First-principles data

- monoclinic Zr4Pt2NiPd (Pm), +1.6% biaxial strain in the (001) plane, other dimensions held: HSE06 theoretical E_g 0.00 eV
- orthorhombic ZrTaNb6 (Amm2): PBEsol theoretical E_g 0.00 eV